First-principles data

| crystal | symmetry | system | theory | result |
|---|---|---|---|---|
| MgRu2B2 | P4/mbm | Pt substituting for Ru, 1 in 12 | optB88-vdW | density of states within about 0.4 eV of the Fermi level 0.370 states/eV per atom |
| NiAl12 | Im-3 | - | HSE12s | density of states within about 0.4 eV of the Fermi level 0.346 states/eV per atom |
| ZrSnS2Se2 | - | sheet, under -0.5% of biaxial strain in its plane | DFT (PBEsol) | density of states within about 0.4 eV of the Fermi level 0.172 states/eV per atom |
| Sc3Zr | C2/m | Lu substituting for Sc (site 1 of 3), 1 in 24 | r2SCAN+SOC | density of states within about 0.4 eV of the Fermi level 1.492 states/eV per atom |
| trigonal CoCu<sub>6</sub>Al<sub>3</sub> | P3m1 | - | DFT-LDA | density of states within about 0.4 eV of the Fermi level 0.460 states/eV per atom; spin polarisation near the Fermi level -26.38 %; largest spin moment on one atom 1.042 μB |
| orthorhombic CaPd<sub>3</sub>Si<sub>2</sub> | Imm2 | substitutional Y on the Ca site (YCa) (site 2 of 2), site fraction 1/6 | r2SCAN meta-GGA | density of states within about 0.4 eV of the Fermi level 0.369 states/eV per atom |
| tetragonal Ni<sub>2</sub>HfGe<sub>2</sub> | I4/mmm | - | r2SCAN meta-GGA | density of states within about 0.4 eV of the Fermi level 0.575 states/eV per atom |
| orthorhombic Ba<sub>7</sub>Al<sub>4</sub>Ge<sub>9</sub> | Fmm2 | substitutional Sn on the Al site (SnAl) (4-fold site), site fraction 1/8 | DFT (PBEsol) | density of states within about 0.4 eV of the Fermi level 0.342 states/eV per atom |
| tetragonal Y<sub>2</sub>RuPt<sub>3</sub>Ga<sub>4</sub> | P-4m2 | - | r2SCAN+SOC | density of states within about 0.4 eV of the Fermi level 0.472 states/eV per atom |
| orthorhombic TaNb<sub>7</sub>N<sub>5</sub> | Amm2 | neutral Nb vacancy (VNb) (site 3 of 4), 26 atoms per supercell | HSEsol | density of states within about 0.4 eV of the Fermi level 0.350 states/eV per atom |
| tetragonal Fe<sub>8</sub>Ga | I4/mmm | - | HSE06 hybrid DFT | density of states within about 0.4 eV of the Fermi level 0.365 states/eV per atom; spin polarisation near the Fermi level -44.47 %; largest spin moment on one atom 2.981 μB |
| orthorhombic Sr<sub>2</sub>PtZn<sub>3</sub>Ga<sub>4</sub> | C222 | substitutional Au on the Zn site (AuZn) (5-fold site), site fraction 1/9 | BEEF-vdW | density of states within about 0.4 eV of the Fermi level 0.434 states/eV per atom |